Computed values

formula; space group; functional; result
ZnZr7; P4/mmm, No. 123; DFT (r2SCAN); "real part of the dielectric function at 633 nm -9.2; imaginary part of the dielectric function at 633 nm 23"
Zn4AuPtLa2; Amm2, No. 38; DFT (r2SCAN); "La 5d projected DOS at the Fermi level (states/eV per La atom) 0.89; La 4f projected DOS at the Fermi level (states/eV per La atom) 0.12; Pt 5d projected DOS at the Fermi level (states/eV per Pt atom) 0.16; Au 5d projected DOS at the Fermi level (states/eV per Au atom) 0.051; Zn 3d projected DOS at the Fermi level (states/eV per Zn atom) 0.008"
AgBaP; P63/mmc, No. 194; r2SCAN+rVV10; average electron effective mass 0.52 mₑ
Bi2O5S; P1, No. 1; r2SCAN shifted to the HSE06 gap + SOC; "E_onset (direct absorption, α = 1/μm) 3.30 eV; calculated energy difference ΔE (absorption onset minus band gap) 0.71 eV; E_onset (direct absorption, α = 10/μm) 3.51 eV; optical absorption coefficient for vertical transitions at a wavelength of 589 nm 0.00 per μm; ideal solar conversion efficiency of a 0.5 micron thick PV cell without phonon-assisted absorption 1.7 %"
TlCs3Se3; C2/m, No. 12; r2SCAN+rVV10 shifted to the HSE06 gap; "refractive index at 589 nm for light polarized at 37° to a 2.19; index of refraction along b at a wavelength of 589 nm 2.38; refractive index n for 589 nm light polarised at 50° to the c axis 2.40"
LZC; R-3, No. 148; r2SCAN+rVV10; mean atomic volume 22.3 Å³ per atom
TaCs2Cl4F2; C2/m, No. 12; r2SCAN+rVV10; average electron effective mass 18.00 mₑ
Ag2HgBr3Cl; Cm; r2SCAN+rVV10; average electron effective mass 0.32 mₑ
CuPd2Mg3; Cmmm, No. 65; DFT (r2SCAN); ρ × λ (worst axis) 10.5 ×10⁻¹⁶ Ω m²
Na2SnC4O8; C2/c, No. 15; r2SCAN shifted to the HSE06 gap; "refractive index n for 589 nm light polarised at 47° to the c axis 1.67; index of refraction along b at a wavelength of 589 nm 1.77; refractive index at 589 nm for light polarized at 29° to a 1.80"
SnZnTeO6; P-31c, No. 163; DFT (r2SCAN); "C11 323 GPa; C12 148 GPa; C13 134 GPa; C33 261 GPa; C44 122 GPa; C15 9.4 GPa"
RbNaZrCl6; P-31c; r2SCAN+rVV10; "principal EFG component V_zz at the Cl site 5.94 ×10²¹ V/m²; Cl quadrupolar asymmetry parameter η_Q 0.11; magnitude of the Cl quadrupole coupling constant 11.7 MHz; maximum chlorine nuclear quadrupole resonance (NQR) frequency 5.88 MHz"
LaSrRbBr6; P-31c, No. 163; hybrid DFT (HSE06); "calculated smallest direct gap 5.79 eV; calculated electronic band gap E_g with SOC included 5.62 eV; calculated minimum direct band gap with spin-orbit coupling 5.71 eV"
BiBa2SbS5; Cmc21, No. 36; r2SCAN+rVV10; "electron effective mass along b 0.38 mₑ; a-axis electron effective mass 0.59 mₑ; electron effective mass along c 1.1 mₑ"
Mg16WAl12; R3m; DFT (r2SCAN); formation energy from the elements 0.04 eV/atom
AmCs2O4; I4/mmm, No. 139; DFT (r2SCAN); hole eff. mass (ab plane) 3.3 mₑ